[the study of a defect in HSE06 (with r²SCAN's lattice and size correction)] LaBiSc2O6 (Pmc21), Sn on Sc's site: Sn donor level below the conduction band minimum (HSE06) = 1.03 eV, HSE06 acceptor ionisation energy of the defect, measured from the top of the valence band = 3.45 eV, HSE06 depth of the defect's deepest level from the nearer band edge = 1.03 eV
[r²SCAN+rVV10] rhombohedral BaInCl (#166): cell volume per atom = 34.0 A^3/atom
[DFT (r2SCAN)] monoclinic Sc3ZrP4 (#12), (101) slab: surface energy γ = 0.84 J/m^2
[RPBE] Y2Ni7Pt48Zn7 (Fm-3m), (111) surface: RPBE adsorption energy of H = -0.46 eV, DFT-RPBE OH adsorption energy = -0.41 eV, relative adsorption energy Ead(H) − Ead(OH) at the RPBE level = -0.05 eV
[a learned potential, on slabs that it relaxed and DFT didn't] monoclinic SnTa2O6 (#15): ⟨γ⟩_Wulff (MLIP-relaxed slabs, not DFT-relaxed) = 0.91 J/m^2, surface area share of the dominant form in the equilibrium morphology (slabs relaxed by ML potential, not DFT) = 37 %, Wulff shape flatness (MLIP-relaxed slabs, no DFT relaxation) = 1.51, elongation of the equilibrium crystal shape from slabs relaxed with a machine-learned potential rather than DFT = 1.1, Wulff shape sphericity (MLIP-relaxed slabs, no DFT relaxation) = 0.89
[DFT (r2SCAN)] trigonal LaBiHfO6 (#149), (0001) slab, on: anion: ΔE_H* (anion site) = -1.28 eV
[DFT (r2SCAN)] triclinic Sn2Ge2O7 (#2): density = 5.48 g/cc, formation energy ΔEcp relative to the most competing phases = 88 meV per atom, cohesive energy Ec = 4.78 eV per atom
[r²SCAN+rVV10] tetragonal CdZnSn2N4 (#82), (110) slab: surface energy γ = 1.78 J/m^2